Computed values

Q: What does r2SCAN+rVV10 give for tetragonal (P42/nmc) ZrO2 with Sr on 3.12% of the cation sites and compensating vacancies on 1.56% of the O sites (clamped to the polar phase's (001) plane at -3% biaxial strain, in its own lowest orientation, one quasi-random Zr31SrO63 cell) (remark: not checked against measurements)?
A: The shortest axis of the pseudocubic unit cell is 4.914 angstrom, the intermediate pseudo-cubic cell parameter is 5.123 angstrom and the longest pseudocubic lattice parameter is 5.253 angstrom.

Task: estimate the r2SCAN+rVV10 result for antipolar orthorhombic (Pbca) HfO2 with Sn on 12.5% of the cation sites (stress-free, one quasi-random Hf28Sn4O64 cell) (remark: not checked against measurements).
Answer: shortest axis of the pseudocubic unit cell 4.991 angstrom, intermediate pseudo-cubic cell parameter 5.048 angstrom and longest pseudocubic lattice parameter 5.214 angstrom